r2SCAN+rVV10 gives B2 DySb an absorption cross section per unit volume of a small sphere in water from 400 to 700 nm of 12 μm²/μm³ and an absorption cross section per unit volume of a small sphere in water from 700 to 1350 nm of 13 μm²/μm³.
r²SCAN predicts that Ca3Ni6PtB2 in R-3m has an absorption cross section per unit volume of a small sphere in water from 400 to 700 nm of 22 μm²/μm³ and an absorption cross section per unit volume of a small sphere in water from 700 to 1350 nm of 4.9 μm²/μm³.
r2SCAN+rVV10 predicts that La6As3SeS2 in C2/m has an absorption cross section per unit volume of a small sphere in water from 400 to 700 nm of 9.4 μm²/μm³ and an absorption cross section per unit volume of a small sphere in water from 700 to 1350 nm of 23 μm²/μm³.
r²SCAN predicts that La3Mg2Al7 in R-3m has an absorption cross section per unit volume of a small sphere in water from 400 to 700 nm of 12 μm²/μm³ and an absorption cross section per unit volume of a small sphere in water from 700 to 1350 nm of 3.8 μm²/μm³.
r²SCAN gives W3Cr2 in P4/mmm, No. 123 an absorption cross section per unit volume of a small sphere in water from 400 to 700 nm of 8.9 μm²/μm³ and an absorption cross section per unit volume of a small sphere in water from 700 to 1350 nm of 3.6 μm²/μm³.
r²SCAN gives Ba4Pt3Au in Pmm2, No. 25 an absorption cross section per unit volume of a small sphere in water from 400 to 700 nm of 14 μm²/μm³ and an absorption cross section per unit volume of a small sphere in water from 700 to 1350 nm of 5.0 μm²/μm³.
r²SCAN predicts that MgZr3N in Pmmm has an absorption cross section per unit volume of a small sphere in water from 400 to 700 nm of 17 μm²/μm³ and an absorption cross section per unit volume of a small sphere in water from 700 to 1350 nm of 4.7 μm²/μm³.
r²SCAN predicts that Zr2CoAl3 in R-3m, No. 166 has an absorption cross section per unit volume of a small sphere in water from 400 to 700 nm of 15 μm²/μm³ and an absorption cross section per unit volume of a small sphere in water from 700 to 1350 nm of 5.1 μm²/μm³.
r²SCAN gives MnNi2CuN in P4/mmm an absorption cross section per unit volume of a small sphere in water from 400 to 700 nm of 17 μm²/μm³ and an absorption cross section per unit volume of a small sphere in water from 700 to 1350 nm of 6.1 μm²/μm³.
r²SCAN predicts that Sc2AgAl9 in P4/mmm, No. 123 has an absorption cross section per unit volume of a small sphere in water from 400 to 700 nm of 9.0 μm²/μm³ and an absorption cross section per unit volume of a small sphere in water from 700 to 1350 nm of 3.1 μm²/μm³.
r²SCAN predicts that Mg14AlSn in Amm2 has an absorption cross section per unit volume of a small sphere in water from 400 to 700 nm of 5.2 μm²/μm³ and an absorption cross section per unit volume of a small sphere in water from 700 to 1350 nm of 1.2 μm²/μm³.
r²SCAN predicts that Y2Ni3GaSi4 in P-4m2, No. 115 has an absorption cross section per unit volume of a small sphere in water from 400 to 700 nm of 14 μm²/μm³ and an absorption cross section per unit volume of a small sphere in water from 700 to 1350 nm of 7.8 μm²/μm³.
r²SCAN predicts that Mg6Sb2N in Fm-3m, No. 225 has an absorption cross section per unit volume of a small sphere in water from 400 to 700 nm of 10 μm²/μm³ and an absorption cross section per unit volume of a small sphere in water from 700 to 1350 nm of 6.8 μm²/μm³.
r2SCAN+rVV10 predicts that rock-salt LaTe in Fm-3m, No. 225 has an absorption cross section per unit volume of a small sphere in water from 400 to 700 nm of 20 μm²/μm³ and an absorption cross section per unit volume of a small sphere in water from 700 to 1350 nm of 24 μm²/μm³.
r²SCAN gives antifluorite Ir2P an absorption cross section per unit volume of a small sphere in water from 400 to 700 nm of 18 μm²/μm³ and an absorption cross section per unit volume of a small sphere in water from 700 to 1350 nm of 6.3 μm²/μm³.
r²SCAN gives Ta4W3 in R-3m, No. 166 an absorption cross section per unit volume of a small sphere in water from 400 to 700 nm of 13 μm²/μm³ and an absorption cross section per unit volume of a small sphere in water from 700 to 1350 nm of 5.6 μm²/μm³.
r²SCAN gives ordered Ta0.5Nb0.5O2 in P2/c, No. 13 an absorption cross section per unit volume of a small sphere in water from 400 to 700 nm of 16 μm²/μm³ and an absorption cross section per unit volume of a small sphere in water from 700 to 1350 nm of 5.9 μm²/μm³.
r²SCAN gives Ni3B in Pnma, No. 62 an absorption cross section per unit volume of a small sphere in water from 400 to 700 nm of 19 μm²/μm³ and an absorption cross section per unit volume of a small sphere in water from 700 to 1350 nm of 4.3 μm²/μm³.
r²SCAN gives Cu3Zn7 in C2/m, No. 12 an absorption cross section per unit volume of a small sphere in water from 400 to 700 nm of 12 μm²/μm³ and an absorption cross section per unit volume of a small sphere in water from 700 to 1350 nm of 2.9 μm²/μm³.
r2SCAN+rVV10 predicts that Y4Bi2AsS in P2/m, No. 10 has an absorption cross section per unit volume of a small sphere in water from 400 to 700 nm of 11 μm²/μm³ and an absorption cross section per unit volume of a small sphere in water from 700 to 1350 nm of 6.5 μm²/μm³.
r²SCAN gives ScPt5Ge in P4/mmm, No. 123 an absorption cross section per unit volume of a small sphere in water from 400 to 700 nm of 8.5 μm²/μm³ and an absorption cross section per unit volume of a small sphere in water from 700 to 1350 nm of 3.0 μm²/μm³.
r2SCAN+rVV10 gives Mg2In2Bi in P4/mbm an absorption cross section per unit volume of a small sphere in water from 400 to 700 nm of 9.6 μm²/μm³ and an absorption cross section per unit volume of a small sphere in water from 700 to 1350 nm of 1.3 μm²/μm³.
r²SCAN predicts that La2Pd6As in R-3m, No. 166 has an absorption cross section per unit volume of a small sphere in water from 400 to 700 nm of 15 μm²/μm³ and an absorption cross section per unit volume of a small sphere in water from 700 to 1350 nm of 7.3 μm²/μm³.
r²SCAN predicts that TaCuGa in Amm2, No. 38 has an absorption cross section per unit volume of a small sphere in water from 400 to 700 nm of 15 μm²/μm³ and an absorption cross section per unit volume of a small sphere in water from 700 to 1350 nm of 3.9 μm²/μm³.